DFT results

Compound & Space group & System & Theory & Remark & Result \\
\hline
Nb$_3$CoNi$_2$Si$_3$ & P3m1 & (0001) plane strained biaxially by +0.5% & v2-sregTM & doubtful: the average over energy may be far from the value at the Fermi level itself, and can even change the other way & mean density of states in a window of roughly ±0.2 eV centred on E$_F$ 0.511 states/eV per atom \\
Nb$_5$In$_3$ & Cmmm & at the lattice parameters of Hf$_5$In$_3$ & LDA & - & mean density of states in a window of roughly ±0.2 eV centred on E$_F$ 0.912 states/eV per atom \\
Fe$_6$PtPd & Fm$\bar{3}$m & - & v2-sregTM & - & mean density of states in a window of roughly ±0.2 eV centred on E$_F$ 1.016 states/eV per atom; spin polarization around the Fermi energy -72.29 %; maximum site-projected spin moment 2.693 Bohr magnetons \\
Sc3Cu4 & I4/mmm & +0.8% biaxial strain in the (001) plane & r2SCAN & - & mean density of states in a window of roughly ±0.2 eV centred on E$_F$ 0.499 states/eV per atom; spin polarization around the Fermi energy 28.40 %; maximum site-projected spin moment 0.330 Bohr magnetons; E$_{strained}$ − E$_{unstrained}$ 0.731 meV atom⁻¹; mean in-plane stress (negative in compression) 0.948 GPa \\
Sc$_2$Au$_2$Zn$_3$ & C2/m & (100) plane strained biaxially by -2.4% & GAM & - & mean density of states in a window of roughly ±0.2 eV centred on E$_F$ 0.614 states/eV per atom \\
Hf$_4$AuC$_2$As & P$\bar{6}$m2 & - & optB86b-vdW & - & mean density of states in a window of roughly ±0.2 eV centred on E$_F$ 0.449 states/eV per atom \\
IrMn$_7$ & Fm$\bar{3}$m & ε_[001] = -1%, uniaxial & r2SCAN & - & mean density of states in a window of roughly ±0.2 eV centred on E$_F$ 0.727 states/eV per atom; spin polarization around the Fermi energy -43.83 %; maximum site-projected spin moment 3.804 Bohr magnetons \\
La$_2$Ir$_3$NiP$_4$ & P$\bar{4}$m2 & - & r²SCAN+rVV10 & - & mean density of states in a window of roughly ±0.2 eV centred on E$_F$ 0.558 states/eV per atom \\
PuRh$_3$ & Pm$\bar{3}$m & (110) plane strained biaxially by +2% & HSE06 & doubtful: the cells may be in different spin or electronic states, so their differences needn't come from the stated change & mean density of states in a window of roughly ±0.2 eV centred on E$_F$ 1.012 states/eV per atom; mean Fermi speed 3.353 10⁵ m/s \\
Ga$_2$Bi$_2$S$_5$ & P$\bar{3}$m1 & at the lattice parameters of Ga$_2$Bi$_2$Se$_5$ & rev-vdW-DF2 & doubtful & mean density of states in a window of roughly ±0.2 eV centred on E$_F$ 0.197 states/eV per atom \\
TaNi$_6$Cd & P4/mmm & - & LDA & - & mean density of states in a window of roughly ±0.2 eV centred on E$_F$ 0.784 states/eV per atom \\
BeCdPb$_2$As$_4$ & I$\bar{4}$ & ε_[110] = -2.4%, uniaxial & PBEsol & - & mean density of states in a window of roughly ±0.2 eV centred on E$_F$ 0.086 states/eV per atom; E$_{strained}$ − E$_{unstrained}$ 3.380 meV atom⁻¹; uniaxial tensile stress (negative in compression) -1.719 GPa \\